Computed values

RPBE on rev-vdW-DF2 geometries gives Rh single atom + V_S(top) + V_S(bottom), same column, in free-standing 1H-NbS2 monolayer (remark: not checked against measurements) a barrier to pass through the sheet from where it lands of 1.76 eV.
r2SCAN+rVV10 gives Fe single atom on pristine GaS monolayer, free-standing (remark: not checked against measurements; a trap on the path costs more to leave) a barrier to pass through the sheet from where it lands of 0.01 eV.
HSE06+rVV10 on r2SCAN+rVV10 geometries gives one Y atom on free-standing monolayer h-BN with a single N vacancy (remark: not checked against measurements; a lower path may be missing; assumes that the spin changes freely) a barrier to pass through the sheet from where it lands (from above) of 3.55 eV and a barrier to pass through the sheet from where it lands (from below) of 3.55 eV.
r2SCAN+rVV10 predicts that one Cu atom on free-standing 1L 1H-MoS2 with a 21.8°-misoriented 5-7 tilt boundary with S-S bonds (remark: not checked against measurements; leaving the opening costs more) has a barrier to pass through the sheet from where it lands of 0.31 eV.
RPBE on rev-vdW-DF2 geometries predicts that one Ir atom on a free-standing 1H-TaS2 sheet with an isolated Ta vacancy (remark: not checked against measurements; a trap on the path costs more to leave; leaving the opening costs more) has a barrier to pass through the sheet from where it lands of 0.03 eV.
HSE06+rVV10 on r2SCAN+rVV10 geometries gives one ruthenium atom on an unsupported 1T-HfSe2 monolayer with two selenium vacancies, one on each side, at the closest possible distance (remark: not checked against measurements; the empty opening is metastable; leaving the opening costs more) a barrier to pass through the sheet from where it lands of 1.51 eV.
rev-vdW-DF2 on r2SCAN+rVV10 geometries gives one Nb atom on free-standing pristine monolayer 1H-MoS2 (remark: not checked against measurements; a trap on the path costs more to leave; assumes that the spin changes freely) a barrier to pass through the sheet from where it lands of 1.94 eV.
HSE06+rVV10 on r2SCAN+rVV10 geometries predicts that lone In atom on a free-standing 1H-MoS2 sheet, one layer thick, with Nb substituting for one Mo (remark: not checked against measurements) has a barrier to pass through the sheet from where it lands of 7.70 eV.
HSE06+rVV10 on r2SCAN+rVV10 geometries gives Al/1T-TiS2 monolayer with one upper-face S monovacancy (one Al atom, no substrate) (remark: not checked against measurements) a barrier to pass through the sheet from where it lands (from above) of 1.48 eV and a barrier to pass through the sheet from where it lands (from below) of 1.57 eV.
RPBE on r2SCAN+rVV10 geometries gives one Sn atom on free-standing 1L 1H-MoS2 with a 21.8°-misoriented 5-7 tilt boundary with S-S bonds (remark: not checked against measurements; the top is a crossing of two electronic states; assumes that the spin changes freely) a barrier to pass through the sheet from where it lands of 1.97 eV.
r2SCAN+rVV10 gives one Mo atom on free-standing monolayer 1T-HfSe2 with two Se vacancies, one in each face and as close as they can be (remark: not checked against measurements; may not be converged; the empty opening is metastable) a barrier to pass through the sheet from where it lands of 0.96 eV.
rev-vdW-DF2 on r2SCAN+rVV10 geometries predicts that one tantalum atom on a suspended hexagonal BN single layer with one nitrogen monovacancy (remark: not checked against measurements; a trap on the path costs more to leave; from below, a trap on the path costs more to leave; leaving the opening costs more) has a barrier to pass through the sheet from where it lands (from above) of 2.20 eV and a barrier to pass through the sheet from where it lands (from below) of 2.21 eV.